Calculated properties

* Co(Me-AMD)2/Si2H6 thermal ALD process for CoSi2 on Si-terminated CoSi2(111), doses: 10 Pa for 2 s then 100 Pa for 10 s, with 5 s purges, Me-amd: N,N'-dimethylacetamidinate: a mean-field microkinetic model on r2SCAN+rVV10//rev-vdW-DF2 (worse than guessing on published processes) (remark: this model missed its lab check; growth from the precursor alone may be false; the precursor already loosens a ligand as it lands; the model has no sink for the precursor's carbon, so any that stays limits growth; the precursor may be bound too weakly, as this method favours another spin; self-limited growth, with solid C favoured; the amount may depend on the film's assumed reach) net areal density of Co atoms added per cycle at 200 °C 13 atoms/nm², net areal density of Si atoms added per cycle at 200 °C 27 atoms/nm²
* thermal ALD of CoSi on Co/Si-terminated CoSi(100) from Co2(CO)8, then SiH3CH3, doses: 10 Pa for 2 s then 100 Pa for 10 s, with 5 s purges: a mean-field microkinetic model on rev-vdW-DF2 (worse than guessing on published processes) (remark: this model missed its lab check; growth from the precursor alone may be false; the model has no sink for the precursor's carbon, so any that stays limits growth; saturation is unsure, as dense layers rebuild the surface; unlimited, CVD-like growth from an endless supply of gas, off the film's composition, with solid C favoured) net areal density of Co atoms added per cycle at 300 °C 1300 atoms/nm², net areal density of Si atoms added per cycle at 300 °C 2500 atoms/nm², net areal density of Co atoms added per cycle at 400 °C 160000 atoms/nm², net areal density of Si atoms added per cycle at 400 °C 310000 atoms/nm²